CaFe2O4-type BaDy2S4: theory against experiment

Density
- calculated, HSE06: 5.46 g/cm³
- calculated, r2SCAN+rVV10: 5.52 g/cm³
- expt.: 5.48 g/cm³ (CaFe2O4 type, X-ray density)
- expt.: 5.46 g/cm³ (CaFe2O4 type, pycnometry)